Simulation summary

Crystal & Case & Method & Remark & Shift of the vacuum level from the unmodified surface, relative to the potential deep in the slab [eV] \\
\hline
AlN(0001), with NH2 on three in four of the top Al atoms and NH3 on the rest, after adsorbing 1.0 HCl per nm² & 1.00 nm² cell & HSE06//r2SCAN+rVV10 & a rebuilt layer, which a real surface needn't reach; the polar slab has an unscreened field & 0.75 \\
S-covered Ge(100) at 6.3 S atoms/nm², starting from the clean p(2×2) buckled-dimer surface & 1.28 nm² slab cell & rev-vdW-DF2//r2SCAN+rVV10 & a rebuilt layer, which a real surface needn't reach; r2SCAN+rVV10 missed its lab check on level shifts & 0.85 \\
O-covered 4H-SiC(11$\bar{2}$0) (bare starting surface, 29.8 O nm⁻²) & 1.07 nm² slab cell & r2SCAN+rVV10 & a rebuilt layer, which a real surface needn't reach; this method missed its lab check on level shifts & 1.44 \\
fluorinated rutile TiO$_2$ (110) surface in reconstructed form, terminal and bridging F present, with 3.5 O per nm² replaced by 2 F each & 1.15 nm² slab cell & HSE06//r2SCAN+rVV10 & a rebuilt layer, which a real surface needn't reach; sensitive to the slab's thickness & -0.13 \\
GaN(0001) with a 3:4 F:top-layer Ga ratio, after substitution of 5.7 N nm⁻² by 3 F apiece & 1.05 nm² slab cell & r2SCAN+rVV10 & a rebuilt layer, which a real surface needn't reach; the polar slab has an unscreened field & 0.72 \\
initially bare α-MoO3(010), after replacing 0.8 O per nm² by S & 1.29 nm² slab cell & r2SCAN+rVV10 & the slab may be too thin & -0.20 \\
fluorinated monoclinic ZrO$_2$(001), with 7.5 bridging F per nm², after replacing 2.8 O per nm² by 2 F each & 1.07 nm² slab cell & rev-vdW-DF2//r2SCAN+rVV10 & a rebuilt layer, which a real surface needn't reach & 0.89 \\
diamond(111), with one H on each top C atom, after adsorbing 2.3 O per nm² & 0.88 nm² slab cell & rev-vdW-DF2//r2SCAN+rVV10 & r2SCAN+rVV10 missed its lab check on level shifts & 0.26 \\
a rearranged form of hydroxylated hexagonal La2O3(0001), with OH, after replacing 2.5 OH per nm² by Br & 1.20 nm² cell & RPBE//r2SCAN+rVV10 & a rebuilt layer, which a real surface needn't reach & 1.27 \\
initially bare β-Si$_3$N$_4$(10$\bar{1}$0) surface after substitution of 3 Br for each of 1.5 N atoms per nm² & 1.32 nm² slab cell & RPBE//r2SCAN+rVV10 & a rebuilt layer, which a real surface needn't reach & -0.07 \\
formerly bare Cu$_2$O(111) after exchanging 2.4 O per nm² for Cl at 2 Cl per O & 1.24 nm² slab cell & rev-vdW-DF2//r2SCAN+rVV10 & a rebuilt layer, which a real surface needn't reach & 0.70 \\
SrO-terminated (001) face of tetragonal SrTiO$_3$, bare to begin with, after each of 5.0 O per nm² is replaced by 2 Br & 1.21 nm² slab cell & r2SCAN+rVV10 & a rebuilt layer, which a real surface needn't reach & 2.27 \\
initially bare amorphous Al$_2$O$_3$ surface at an adsorbed HBr coverage of 9.9 nm⁻² & 1.11 nm² slab cell & r2SCAN+rVV10 & a rebuilt layer, which a real surface needn't reach; one patch of a glass that a learned potential made & 1.74 \\
previously adsorbate-free (110) face of rutile-structure SnO$_2$ in which 2 bromine atoms take the place of each of 7.0 oxygen atoms per nm² & 1.29 nm² slab cell & r2SCAN+rVV10 & a rebuilt layer, which a real surface needn't reach; sensitive to the slab's thickness & -0.06 \\
Br-covered Si(111) at 2.6 Br atoms/nm², starting from the clean (2×2) reconstruction with adatoms and rest atoms & 1.53 nm² slab cell & rev-vdW-DF2//r2SCAN+rVV10 & r2SCAN+rVV10 missed its lab check on level shifts & 0.30 \\
initially bare rutile GeO2(110), after replacing 2.8 O per nm² by 2 F each & 1.07 nm² cell & r2SCAN+rVV10 & sensitive to the slab's thickness & 0.71 \\
GaAs(110) surface carrying 5.9 adsorbed hydrogen atoms per nm², with no adsorbates beforehand & 1.35 nm² slab cell & RPBE//r2SCAN+rVV10 & r2SCAN+rVV10 missed its lab check on level shifts & -0.08 \\